Computed values

[WO₂(C₂H₄NO₂)(OH)₂]⁻ in aqueous solution (distorted octahedral, singlet, ligand bound by 1 O on N and 1 carbonyl O, protonated at amide N; ligand, in any protonation state: acetohydroxamate) was studied in B3LYP-D4/C-PCM with no outer waters, where its bond length from W to the ligand's O on N equals 2.139 Å, its W–O_carbonyl distance to the ligand equals 2.300 angstrom, its W–O(oxo) bond distance equals 1.751 angstrom and its W–O(hydroxide) bond distance equals 1.980 angstrom.